Simulation summary

1. FE Hf₀.₅Zr₀.₅O₂(111) (Pca2_1) between (111)-oriented rhodium plates with no voltage across them, 6 cation planes thick, ordered alloy, fcc Rh strained to fit the film, abrupt single-domain model, polarization counted from cubic fluorite, with 1/2 H added for each outermost cation at its top interface, polarized toward the top interface: RPBE on r2SCAN+rVV10 geometries (remark: not checked against measurements; includes any change in the interface's reconstruction) uncorrected ΔEH vs. stoichiometric interface and H₂ (0 K) -0.20 eV per H added